Simulation summary

[LAK] 4H-Ge (space group P63/mmc), (0001) surface, 13.4 Å film, hydrogen-capped (remark: doubtful: it includes the strain energy of another functional's geometry): surface energy referenced to the bulk and molecular H2 = 0.213 J m⁻²
[PBEsol] cubic SiSn(110) (space group F-43m, no. 216), 12.7 Å layer with hydrogen surface passivation: surface energy referenced to the bulk and molecular H2 = 0.318 J m⁻²
[PBE] orthorhombic SnGeSi4(010) (space group Imm2, no. 44), 8.1 Å layer with hydrogen surface passivation: surface energy referenced to the bulk and molecular H2 = 0.185 J m⁻²
[SCAN] 4H-SiC(10-10) (space group P6_3mc, no. 186), 10.7 Å layer with hydrogen surface passivation (remark: doubtful: it includes the strain energy of another functional's geometry): surface energy referenced to the bulk and molecular H2 = -0.029 J m⁻²
[PBE] GeSi2 (space group P3m1), (11-20) surface, 7.9 Å film, hydrogen-capped: surface energy referenced to the bulk and molecular H2 = 0.188 J m⁻²
[r2SCAN] SnSi2Ge3 (space group P3m1), (11-20) surface, 4.1 Å film, hydrogen-capped: surface energy referenced to the bulk and molecular H2 = 0.218 J m⁻²
[PBEsol] lonsdaleite-type Sn(0001), 7.6 Å layer with hydrogen surface passivation: surface energy referenced to the bulk and molecular H2 = 0.369 J m⁻²
[PBEsol] orthorhombic SiGe(100) (space group Imm2, no. 44), 7.9 Å layer with hydrogen surface passivation: surface energy referenced to the bulk and molecular H2 = 0.265 J m⁻²
[PBEsol] tetragonal Si3GeSn2(100) (space group I-4m2, no. 119), 4.1 Å layer with hydrogen surface passivation: surface energy referenced to the bulk and molecular H2 = 0.261 J m⁻²
[revTPSS] diamond cubic Si (space group Fd-3m), (110) surface, 7.7 Å film, hydrogen-capped (remark: doubtful: it includes the strain energy of another functional's geometry): surface energy referenced to the bulk and molecular H2 = 0.089 J m⁻²
[r2SCAN] diamond (C), (111) slab, 10.3 Å layer with hydrogen surface passivation: surface energy referenced to the bulk and molecular H2 = -0.950 J m⁻²
[r2SCAN] Ge3Si (space group P3m1), (11-20) surface, 12.0 Å film, hydrogen-capped (remark: doubtful: it includes the strain energy of another functional's geometry): surface energy referenced to the bulk and molecular H2 = 0.305 J m⁻²
[PBEsol] trigonal GeSi3(11-20) (space group P3m1, no. 156), 3.9 Å layer with hydrogen surface passivation (remark: doubtful: it includes the strain energy of another functional's geometry): surface energy referenced to the bulk and molecular H2 = 0.211 J m⁻²
[PBE] orthorhombic Si3Ge2Sn(010) (space group Imm2, no. 44), 4.0 Å layer with hydrogen surface passivation (remark: doubtful: it includes the strain energy of another functional's geometry): surface energy referenced to the bulk and molecular H2 = 0.201 J m⁻²
[MACE-MPA-0 (machine-learned potential)] monoclinic Sn2Ge3(100) (space group C2/m, no. 12), 12.5 Å layer with hydrogen surface passivation: surface energy referenced to the bulk and molecular H2 = 0.374 J m⁻²
[PBE] rhombohedral Sn2GeSi(11-20) (space group R3m, no. 160), 6.5 Å layer with hydrogen surface passivation: surface energy referenced to the bulk and molecular H2 = 0.341 J m⁻²